Simulation summary

When Rb2LiVCl6(100) (No. 12) (Rb termination above Cl, from the bulk band edges) is calculated with r²SCAN+U, the E_vac − E_VBM is 5.71 eV.

When Sr6Ni5O15(10-11) (No. 155) (O termination above O and SrNi, from the bulk band edges) is calculated with HSE, the E_vac − E_VBM is 5.47 eV.

We ran HSE on brannerite-type zinc metavanadate(100) (a half-occupied layer of Zn termination above O, from the bulk band edges) and found that its E_vac − E_VBM is 8.40 eV.

We ran HSE on the (112) surface of magnesium chromate(VI) (No. 63) (O termination above O, from the bulk band edges) and found that its E_vac − E_VBM is 9.13 eV.

We ran HSE on Ba3CaRu2O9(10-10) (No. 194) (a half-occupied layer of Ba2Ca2 termination above O, from the bulk band edges) and found that its E_vac − E_VBM is 4.00 eV.

When the (001) surface of lithium rhenate(VII) (No. 2) (3 O termination above Li, from the bulk band edges) is calculated with r²SCAN, the E_vac − E_VBM is 8.63 eV.

We ran r²SCAN on the (111) surface of Ba2ZnMoO6 (Fm-3m) (ending in half a plane of Zn over BaO3, from the bulk band edges) and found that its E_vac − E_VBM is 4.79 eV.

We ran HSE on lead(II) zirconate(010) (No. 38) (O termination above PbZrO, from the bulk band edges) and found that its E_vac − E_VBM is 4.64 eV.

When Cu4CdZnSn2S8(102) (No. 111) (Cu2CdSnS4 termination above S, from the bulk band edges) is calculated with HSE, the E_vac − E_VBM is 5.89 eV.

We ran r²SCAN+U on TiNb3O6(11-20) (No. 148) (O termination above O (out of NbO2), NbO (out of NbO2) and NbO, from the bulk band edges) and found that its E_vac − E_VBM is 5.25 eV.

When the (10-10) surface of SrNbVO6 (P3) (ending in half a plane of SrO2 over Nb, from the bulk band edges) is calculated with HSE, the E_vac − E_VBM is 7.99 eV.

We ran r²SCAN on calcium titanium trioxide(001) (No. 63) (O termination above Ti2O2, from the bulk band edges) and found that its E_vac − E_VBM is 6.63 eV.

We ran r²SCAN+rVV10 on In3AlAs4(110) (No. 215) (InAlAs2 termination above As, from the bulk band edges) and found that its E_vac − E_VBM is 5.31 eV.

When La3MoO7(110) (No. 63) (a half-occupied layer of O termination above 2 O and La, from the bulk band edges) is calculated with r²SCAN+U, the E_vac − E_VBM is 4.48 eV.

We ran HSE on the (11-20) surface of CH3O3PPb (R-3) (ending in H over half a plane of H and C, from the bulk band edges) and found that its E_vac − E_VBM is 6.85 eV.

We ran HSE on the (112) surface of CaZnFe(AsO4)2(O2) (P-1) (ending in half a plane of Ca over O, from the bulk band edges) and found that its E_vac − E_VBM is 9.04 eV.

We ran HSE on calcium carbodiimide(010) (No. 62) (CaCN2 termination above CaCN2, from the bulk band edges) and found that its E_vac − E_VBM is 5.50 eV.

When the (110) surface of Bi2TiO5 (Cmc21) (ending in Bi over O, from the bulk band edges) is calculated with HSE, the E_vac − E_VBM is 5.91 eV.

We ran HSE on Ca2P2S6(010) (No. 14) (a half-occupied layer of S termination above a half-occupied layer of S and CaP, from the bulk band edges) and found that its E_vac − E_VBM is 7.03 eV.

When CsBrF(110) (No. 139) (CsBrF termination above CsBrF, from the bulk band edges) is calculated with r²SCAN+rVV10, the E_vac − E_VBM is 5.98 eV.

When aluminium nitride(11-20) (AlN termination above AlN, from the bulk band edges) is calculated with HSE, the E_vac − E_VBM is 6.66 eV. In the lab, AlN (P63mc) shows an ionisation energy of 9.5 eV (air-exposed epitaxial film, unchanged after sputter and anneal, synchrotron ARUPS).

When the (203) surface of Ta2O5 (Pmma) (ending in 2 O over TaO2, from the bulk band edges) is calculated with HSE, the E_vac − E_VBM is 7.19 eV.

We ran r²SCAN on the (010) surface of Cu2CdGeSe3S (Cm) (ending in CdGeSeS over CuSe, from the bulk band edges) and found that its E_vac − E_VBM is 5.25 eV.

We ran r²SCAN on MgTa2S4(010) (No. 44) (a half-occupied layer of Mg termination above 2 S, from the bulk band edges) and found that its E_vac − E_VBM is 3.94 eV.